Calculations on an O atom (neighbours Zn at 1.92 Å (which has 4 O), Zn at 1.95 Å (4 O), In at 2.15 Å (6 O), Ga at 2.19 Å (5 O); 3.09 Å from the defect) at an O vacancy holding one H (charge +1; as H on metal; the missing O was bonded to 1 Ga and 2 Zn; nearest metals Ga at 1.9 Å, Zn at 2.0 Å, Zn at 2.8 Å, Zn at 3.0 Å and Zn at 3.3 Å) in In-Ga-Zn oxide (amorphous, 2:1:1 metal atomic ratio) with HSE06 ΔSCF on r2SCAN geometries (remark: not checked against measurements; a learned potential made the glass; without the cell's charged background, about 0.2 eV higher per unit of positive charge) yield a core-level O 1s binding-energy shift (relative to its element's mean in the defect-free film) of -0.22 eV. Calculations on a H interstitial adjacent to Hf-site Si in monoclinic hafnium dioxide (charge -1, atom: O with 3 Hf at 2.06 to 2.11 Å, 2.0 Å from the defect) with PBEsol ΔSCF on r2SCAN geometries (remark: such values missed their lab check) yield a core-level O 1s binding-energy shift (relative to the same site in the perfect crystal) of -0.90 eV and a core-level O 1s binding-energy shift (relative to the mean over O's sites in the perfect crystal) of -0.66 eV. Calculations on an O atom (in ClMoO2; bonded to Mo, and to Ru of the surface; one of 2 alike) of reacted MoO2Cl2 (split into ClMoO2 (on O and Ru) and Cl (on Ru)) on 0.25 ML O(hcp)/Ru(0001)-(2×2) (surface coverage 0.99 nm⁻²) with RPBE ΔSCF on r2SCAN+rVV10 geometries (remark: not checked against measurements; other products may be lower) yield a core-level O 1s binding-energy shift (relative to O bonded to Mo in gaseous MoO2Cl2, after adding the adsorbate-free surface's work function) of -3.25 eV. With PBEsol ΔSCF on HSE06 geometries, we obtain for an O atom (bonded to 2 Si at 1.61 Å with an angle of 131°; 5.0 Å into the amorphous SiO2 from the interface) in a stack of relaxed-Si0.25Ge0.75(001)/SiO2 heterostructure (remark: atoms' shifts narrowly missed their lab check; one small model of the interface; the alloy is an ordered stand-in) a core-level O 1s binding-energy shift (relative to the mean line inside the amorphous SiO2) of -0.04 eV, an initial-state part of the O 1s shift (relative to the mean line inside the amorphous SiO2) of -0.09 eV and a final-state (screening) part of the O 1s shift (relative to the mean line inside the amorphous SiO2) of 0.05 eV.